Simulation summary

At the SevenNet-0 (machine-learned potential) level, YScNb2Si2 (Ima2) (remark: without LO-TO splitting) shows a top zone-centre optical mode of 306 cm-1.

According to MACE-MPA-0 (machine-learned potential), FePt4AgGa2 (P4/mmm) (remark: not the ground state; without LO-TO splitting) has a top zone-centre optical mode of 206 cm-1.

At the EAM (force field) level, CoNiCu3 (Imm2) (remark: without LO-TO splitting) shows a top zone-centre optical mode of 287 cm-1.

According to MACE-MPA-0 (machine-learned potential), NdBiSbO4Br (I4/mmm) (remark: without LO-TO splitting) has a top zone-centre optical mode of 526 cm-1.

At the hybrid DFT (HSE06) level, LaFe2Si (P63/mmc) (remark: doubtful: the cell isn't fully relaxed; without LO-TO splitting) shows a top zone-centre optical mode of 356 cm-1.

According to PET-OMAD-S (machine-learned potential), V3C (Pnma) (remark: doubtful: it relaxed to a cell whose proportions differ from the given one's by over 8%; without LO-TO splitting) has a top zone-centre optical mode of 630 cm-1.

At the PET-MAD-S 1.6 (machine-learned potential) level, Ag4PbGeSe2Te4 (Cm) (remark: without LO-TO splitting) shows a top zone-centre optical mode of 258 cm-1.

At the DFT (LDA) level, Ba4BiTe2I (I4/mmm) (remark: without LO-TO splitting) shows a top zone-centre optical mode of 113 cm-1.

According to PET-OMat-S (machine-learned potential), Ca2GeAs2 (Cmc21) (remark: without LO-TO splitting) has a top zone-centre optical mode of 239 cm-1.

At the DFT (r2SCAN) level, Nb5WCo4 (P4/mmm) (remark: without LO-TO splitting) shows a top zone-centre optical mode of 255 cm-1.

According to PET-MAD-S 1.6 (machine-learned potential), Li4CuBr5 (R3m) (remark: without LO-TO splitting) has a top zone-centre optical mode of 370 cm-1.

According to DFT-PBEsol, CsLiZnTe2 (I-4m2) (remark: without LO-TO splitting) has a top zone-centre optical mode of 331 cm-1.

At the SevenNet-0 (machine-learned potential) level, Mg2ZrMoN4 (P2/m) (remark: without LO-TO splitting) shows a top zone-centre optical mode of 555 cm-1.

According to SevenNet-l3i5 (machine-learned potential), LiIn7 (Fm-3m) (remark: without LO-TO splitting) has a top zone-centre optical mode of 144 cm-1.

According to MACE-MPA-0 (machine-learned potential), VGa2 (P6222) (remark: without LO-TO splitting) has a top zone-centre optical mode of 228 cm-1.

At the DFT-PBEsol level, Ti2V2C3 (R-3m) (remark: without LO-TO splitting) shows a top zone-centre optical mode of 700 cm-1.

At the MACE-MPA-0 (machine-learned potential) level, BaYTi2O6 (P4/mmm) (remark: without LO-TO splitting) shows a top zone-centre optical mode of 656 cm-1.

According to DFT-PBEsol, Ba2BiI (R-3m) (remark: without LO-TO splitting) has a top zone-centre optical mode of 102 cm-1.

At the PET-MAD-S 1.6 (machine-learned potential) level, BaSrTiS4 (P21/m) (remark: without LO-TO splitting) shows a top zone-centre optical mode of 460 cm-1.

At the DFT (r2SCAN) level, B2 HfRu (Pm-3m) (+3% uniaxial strain along [111]) (remark: without LO-TO splitting) shows a top zone-centre optical mode of 172 cm-1.

According to PET-MAD-S 1.6 (machine-learned potential), ScHfSn (P4/nmm) (remark: without LO-TO splitting) has a top zone-centre optical mode of 188 cm-1.

According to PET-MAD-S 1.6 (machine-learned potential), Pt2BiN3 (P21) (remark: without LO-TO splitting) has a top zone-centre optical mode of 1619 cm-1.

According to vdW-DF2, MnIr2Ge (Fm-3m) (remark: without LO-TO splitting) has a top zone-centre optical mode of 203 cm-1.

At the r2SCAN+D3(BJ) level, C6Br4S4 (P21/c) (remark: without LO-TO splitting) shows a top zone-centre optical mode of 1591 cm-1.

At the SevenNet-l3i5 (machine-learned potential) level, InGeO3 (P-31m) (remark: without LO-TO splitting) shows a top zone-centre optical mode of 671 cm-1.

At the SevenNet-l3i5 (machine-learned potential) level, HfNi4Cd (F-43m) (remark: without LO-TO splitting) shows a top zone-centre optical mode of 329 cm-1.

At the PET-OMat-S (machine-learned potential) level, TiTaMoIr (F-43m) (remark: without LO-TO splitting) shows a top zone-centre optical mode of 242 cm-1.

At the SevenNet-0 (machine-learned potential) level, Ir2AgRu4 (Imm2) (remark: doubtful: it relaxed to a cell whose proportions differ from the given one's by over 8%; without LO-TO splitting) shows a top zone-centre optical mode of 199 cm-1.

According to DFT (r2SCAN), RhPt3 (Pm-3m) (+1.2% biaxial strain parallel to (001)) (remark: without LO-TO splitting) has a top zone-centre optical mode of 201 cm-1.

According to PET-OMat-S (machine-learned potential), TaCo5 (C2/m) (remark: without LO-TO splitting) has a top zone-centre optical mode of 242 cm-1.

At the MACE-MPA-0 (machine-learned potential) level, Mg2TeSe5 (C2/c) (remark: without LO-TO splitting) shows a top zone-centre optical mode of 246 cm-1.

At the DFT-PBEsol level, Ca3Ta2O3Te4 (P63) (remark: without LO-TO splitting) shows a top zone-centre optical mode of 780 cm-1.